First-principles data

Compound	Space group	Case	Theory	Remark	Result
CuAl (310) surface	No. 12	outer planes as cut: Cu/Al/Cu/Al at depths of 0.0/0.2/0.6/0.9 Å, axes: 12.1 × 4.1 × 6.9 Å	r2SCAN+rVV10//rev-vdW-DF2	not checked against measurements	work function φ 4.7 eV
Be + F system (two neutral atoms in free space)	-	lowest-energy state found, with respect to the isolated atoms	scalar-relativistic Hartree-Fock	not checked against measurements	interaction potential at an internuclear distance of 0.05 Å 7545.9 eV; interaction potential at an internuclear distance of 0.07 Å 4849.3 eV; interaction potential at an internuclear distance of 0.1 Å 2930.5 eV; interaction potential at an internuclear distance of 0.125 Å 2078.9 eV; interaction potential at an internuclear distance of 0.15 Å 1534.2 eV; interaction potential at an internuclear distance of 0.2 Å 901.0 eV
S substituting for Si at the Σ5 (310)[001] symmetric tilt grain boundary in fluorite CoSi2	-	segregant areal density 1.12 nm^-2	RPBE	not checked against measurements; a lower structure may exist	E_seg at the most stable site vs. the same site type in bulk CoSi₂ (negative if bound) -1.25 eV
N₂H₄* + Cl* → NH₂NH* + HCl* over Rh(111) at an Cl precoverage of 6.0 per nm²	-	1.01 nm² surface supercell	RPBE//rev-vdW-DF2	-	reaction barrier referenced to the separately adsorbed reactants 1.49 eV; transition-state energy relative to the separately adsorbed products 0.70 eV; TS energy shift, covered minus clean surface, gas-referenced 0.73 eV